{"formula": "Zr3Hf3P2As2", "sg": "Cm", "xc": "LDA", "remark": "doubtful: it includes the strain energy of another functional's geometry", "ΔH_mix relative to Hf3PAs (Cmcm) and Zr3PAs (Cmcm) [meV/atom]": -0.393}